Calculated properties

We ran r²SCAN+rVV10 on a t-Hf0.5Zr0.5O2 (101) slab in vacuum (P42/nmc, 5 cation layers) (+3% equibiaxial strain, adsorbate-free, plane-by-plane Hf/Zr alternation, hkl relative to a 3.6 × 3.6 × 5.2 Å cell) (remark: not checked against measurements; it may have no barrier to the lower form; only metastable) and found that its out-of-plane distance between metal-ion layers 1 and 2, numbered from the positively poled face is 2.820 Å, its out-of-plane distance between metal-ion layers 2 and 3, numbered from the positively poled face is 2.859 Å, its out-of-plane distance between metal-ion layers 3 and 4, numbered from the positively poled face is 2.864 Å and its out-of-plane distance between metal-ion layers 4 and 5, numbered from the positively poled face is 2.826 Å.

We ran r²SCAN+rVV10 on a t-ZrO2 (110) slab in vacuum (P42/nmc, 6 cation layers) (indexing cell 3.6 Å × 3.6 Å × 5.2 Å, NH3 uptake of 1 per 26 Å² per side) (remark: not checked against measurements; it may have no barrier to the lower form; sensitive to the arrangement of H; only metastable) and found that its vertical distance from cation layer 1 to cation layer 2, counted from the face where the vacuum level is higher is 2.565 Å, its vertical distance from cation layer 2 to cation layer 3, counted from the face where the vacuum level is higher is 2.546 Å, its vertical distance from cation layer 3 to cation layer 4, counted from the face where the vacuum level is higher is 2.546 Å, its vertical distance from cation layer 4 to cation layer 5, counted from the face where the vacuum level is higher is 2.566 Å and its vertical distance from cation layer 5 to cation layer 6, counted from the face where the vacuum level is higher is 2.527 Å.

We ran r²SCAN+rVV10 on a (111)-cut slab of cubic HfO2 (P-43m) with 5 cationic layers and vacuum on both sides (in-plane lattice relaxed, with areas as cut, bare, held to its symmetry) (remark: not checked against measurements; keeps its phase only while its symmetry is held) and found that its vertical distance from cation layer 1 to cation layer 2, counted from the face where the vacuum level is higher is 3.000 Å, its vertical distance from cation layer 2 to cation layer 3, counted from the face where the vacuum level is higher is 3.067 Å, its vertical distance from cation layer 3 to cation layer 4, counted from the face where the vacuum level is higher is 3.076 Å and its vertical distance from cation layer 4 to cation layer 5, counted from the face where the vacuum level is higher is 3.070 Å.

When a Pbcn TiO2 (001) slab model (α-PbO2 prototype, 4 cation layers, no substrate) (Miller indices referred to a 4.5 × 5.5 × 4.9 Å cell, clean surface) is calculated with r²SCAN+rVV10 (remark: not checked against measurements), the interlayer spacing between cation layers 1 and 2 (numbered from the surface, averaged over both faces) is 2.352 Å and the interlayer spacing between cation layers 2 and 3 (numbered from the surface, averaged over both faces) is 2.536 Å.